Simulation summary

MgSrSi in P4/nmm, no. 129
functional: DFT (r2SCAN)
atomic volume: 25.8 Å³ per atom